compound & space group & functional & result \\
\hline
SrGeP2 & I-42d & r²SCAN & bulk over shear modulus 4.47; longitudinal sound speed 4.26 km/s; transverse sound speed 1.77 km/s; mean sound speed 2.00 km/s; Debye temperature 206 K; minimum lattice thermal conductivity 0.52 W/(m K) \\
Ga$_3$Zn$_2$Y$_2$ & Cmcm & r²SCAN & mean Bader basin volume (Y) 16.5 Å³; mean Bader basin volume (Zn) 17.4 Å³; mean Bader basin volume (Ga) 22.5 Å³ \\